Compound; Symmetry; Functional; Remark; Result
RbPb2F7; #65; r2SCAN; -; N(EF) including spin-orbit coupling 0.23 per eV per atom
Ru2PdZn9; #123; r2SCAN; -; "spectral width of the hyperbolic regime 0.00 eV; mean imaginary dielectric constant ε₂ due to interband transitions at wavelengths of 800 to 2500 nm 37"
C18H14FNO3S; P-1; r²SCAN+rVV10; -; "E_above_hull 268 meV/atom; E_coh 5.14 eV/atom; ρ 1.51 g/cm³"
K2Cu2NpSe4; C2/m; r²SCAN+rVV10; -; "mh* along b 0.36 m0; hole eff. mass (a direction) 5.9 m0"
NiSeO2; #1; r²SCAN+U; -; formation energy from the elements -0.67 eV/atom
YAl7N8; #8; r²SCAN shifted to the HSE06 gap; -; "absorption threshold for vertical transitions at α = 1 μm⁻¹ 5.04 eV; calculated absorption edge offset above Eg 0.51 eV; absorption threshold for vertical transitions at α = 10 μm⁻¹ 5.70 eV; direct absorption coefficient at 589 nm 0.00 per μm; ideal solar cell efficiency for a 0.5 μm thick absorber with direct absorption only 0.0 %"
Ca8Pt2Cu; #8; r2SCAN; metallic, and in good metals electrons carry most of the heat; "B/G 3.61; longitudinal wave velocity 3.25 km/s; vt 1.46 km/s; average sound velocity 1.65 km/s; TD 157 K; theoretical minimum κL 0.35 W/m·K"
Y5P4O; #79; r2SCAN; -; "interband ε2 at 3 eV 7.7; interband ε2 at 5 eV 7.9"
K2PbCeS4; #10; r²SCAN+rVV10; -; me* 19.00 m0
Mn5Rh6As; #71; r2SCAN; -; "partial DOS of Mn 3d states at EF per eV and Mn atom 0.47; partial DOS of Rh 4d states at EF per eV and Rh atom 0.49; partial DOS of As 4s states at EF per eV and As atom 0.027; partial DOS of As 4p states at EF per eV and As atom 0.11"
La2Pd4InGa3; #115; r2SCAN; -; "spectral width of the hyperbolic regime 0.00 eV; mean imaginary dielectric constant ε₂ due to interband transitions at wavelengths of 800 to 2500 nm 41"
Pd6BeSb2; P-62m; r2SCAN; -; "CIE L* 78; a* coordinate in CIELAB color space -3; b* value -2; CIELAB chroma C* 3"